First-principles data

Crystal  System  Theory  Remark  Result
aminated m-HfO<sub>2</sub>(001) with 3.8 bridging NH<sub>2</sub>/nm² and 3.8 bridging OH/nm²  reaction C4H9S* + H* → BuSH at a full inhibitor layer of butanethiol (bound by BuSH + NH2* → C4H9S* + NH3; 3.8 per nm²), 1.06 nm² periodic slab model  transition-state theory on optB88-vdW//r2SCAN+rVV10  r2SCAN+rVV10 missed its lab check on layers' densities and losses; a lower path may exist; the slab has a lower form  Arrhenius activation energy of the forward reaction (250 °C) 0.81 eV; log10 of the rate constant of the forward reaction in s⁻¹ (250 °C) 5.8; log10 of the reverse rate constant in s⁻¹ (250 °C) 7.8
Cu(111) (clean surface)  reaction 2 PC6H6O3* → PC6H6O2* + PC6H5O3* + HO* at a full inhibitor layer of phenylphosphonic acid (bound by PhPO3H2 → PC6H6O3* + ½ H2; 4.7 per nm²), 1.48 nm² periodic slab model  transition-state theory on rev-vdW-DF2//r2SCAN+rVV10  r2SCAN+rVV10 missed its lab check on layers' densities and losses; with estimated vibrations  Arrhenius activation energy of the forward reaction (250 °C) 2.52 eV; log10 of the rate constant of the forward reaction in s⁻¹ (250 °C) -10.7; log10 of the forward rate per site in s⁻¹, ignoring the reverse reaction (250 °C) -10.7
bare TiN(100) slab  reaction C6H18NSi2* → CH3* + C5H15NSi2* at a full inhibitor layer of hexamethyldisilazane (bound by SiMe3(NHSiMe3) → Si2C6H18N* + ½ H2; 1.7 per nm²), 1.78 nm² periodic slab model  transition-state theory on rev-vdW-DF2//r2SCAN+rVV10  r2SCAN+rVV10 missed its lab check on layers' densities and losses; an unconfirmed saddle; the saddle may be that of another motion; with estimated vibrations  Arrhenius activation energy of the forward reaction (250 °C) 1.60 eV; log10 of the rate constant of the forward reaction in s⁻¹ (250 °C) -2.0; log10 of the forward rate per site in s⁻¹, ignoring the reverse reaction (250 °C) -2.0